According to PBEsol, the (100) surface of BaSn2O3 in Imma (9.2 Å film) has a CBM depth below vacuum of 3.4 eV.